Calculated properties

[DFT-HSE06] MnHgSeTe in Cm: calculated band gap = 0.63 eV